| Compound | Symmetry | System | Method | Remark | Result |
|---|---|---|---|---|---|
| low-cristobalite SiO<sub>2</sub> (101) facet carrying trimethylsilyloxy groups at 2.4/nm² and OH at 2.4/nm² | - | F atom (in C5H2F6O2; bonded to C; one of 6 alike) of reacted hexafluoroacetylacetone (enol) (turned into C6H5F6O2 (with CH3 from the slab, on Si)), 0.61 nm⁻² coverage | r2SCAN ΔSCF on r2SCAN+rVV10 geometries | not checked against measurements; one of several forms of this termination; other products may be lower | core-level F 1s binding-energy shift relative to F bonded to C in gaseous Hhfac, a mean over 6 such atoms -1.47 eV; initial-state part of the F 1s shift (relative to F bonded to C in gaseous Hhfac, a mean over 6 such atoms) -1.08 eV; final-state (screening) part of the F 1s shift (relative to F bonded to C in gaseous Hhfac, a mean over 6 such atoms) -0.39 eV |
| carborundum | F-43m, no. 216 | Al_i at the 90° C-core Shockley partial, Burgers vector 1/6⟨112⟩, line along ⟨110⟩, glide plane (111), core structure: glide set, with the double-period reconstruction, one defect per 12.3 Å of line | HSE06 on r2SCAN geometries | the same calculation in r2SCAN missed its lab check in Si | defect–dislocation interaction energy, attraction counted as positive, Fermi energy 0.55 eV above the valence band edge 1.71 eV; defect–dislocation interaction energy, attraction counted as positive, Fermi energy 2.23 eV above the valence band edge 5.02 eV |
| amorphous phase of In-Ga-Zn-O with 3:2:1 cation stoichiometry | - | O atom (bonded to 3 In and 1 Ga; 2.72 Å from the defect) at an O vacancy holding two H (charge +2; as one H on metal and a hydroxyl; the missing O was bonded to 2 In and 1 Ga; nearest metals In at 2.0 Å, In at 2.1 Å, Ga at 2.8 Å, Ga at 3.0 Å and Ga at 3.4 Å) | LAK on r2SCAN geometries | such values missed their lab check; a learned potential made the glass; the sign means little, as η is near 1 | ¹⁷O C_Q 1.15 MHz |
| the gas-phase dissociative electron attachment e⁻ + AsH(NEt2)2 → As(NEt2)2⁻ + H | - | - | PBE0-D3(BJ)//ωB97X-D3(BJ) | not checked against measurements | reaction threshold energy from thermochemistry at 0 K 1.93 eV |
| wurtzite aluminium nitride | - | magnesium substituting for aluminum next to zirconium substituting for aluminum, charge -1, spin 1/2, about Cs symmetry, nucleus: Al with 4 N at 1.83 to 1.90 Å, 3.13 Å from the atom with the most spin, mean of 2 alike | HSE06 | - | aluminum-27 nuclear quadrupole coupling eQV_zz/h 3.60 MHz; EFG asymmetry (V<sub>xx</sub> − V<sub>yy</sub>)/V<sub>zz</sub> 0.55; net unpaired spin inside the atomic Voronoi polyhedron 0.008 electrons; PAW-sphere s spin population of the atom 0.001 electrons; spin-up minus spin-down p occupation in the atom's PAW sphere 0.001 electrons |
| the second intermediate in the aqueous cleavage of the Si-Ge bond of Si(OH)3-Ge(SiH3)3 (a cluster model of SiGe) by HF2⁻ | - | 3 further explicit waters, etchant at 1 mol/L, associative path; at this point: with the bond broken and a new group on the center | B3LYP-D4/C-PCM | - | internuclear distance of the scissile Si–Ge bond to the leaving group 4.218 Å; Si–F bond distance (new bond) 1.611 Å; angle between the newly formed bond and the leaving-group bond 102 ° |
| bimolecular surface step Co(tmeda)Cl<sub>2</sub>* + Zn* → Co(tmeda)Cl* + ZnCl* on Co(0001) | - | tmeda: tetramethylethylenediamine | r2SCAN+rVV10//rev-vdW-DF2 | this method puts whole depositions too far uphill; a bond is so stretched that an adsorbate may be little more than its pieces; a pose with a barely broken bond is lower | Δ<sub>r</sub>E for separately adsorbed species 0.45 eV |
| zinc- and hafnium-codoped wurtzite AlN, with 16.7% and 16.7% of cation sites occupied, respectively | - | (0001) film, +2% biaxial strain, one Al<sub>32</sub>Zn<sub>8</sub>Hf<sub>8</sub>N<sub>48</sub> SQS, lowest-barrier unconstrained switching path found, 48 f.u. | HSE06 on r2SCAN+rVV10 geometries | - | theoretical energy band gap (at the transition state) 3.20 eV |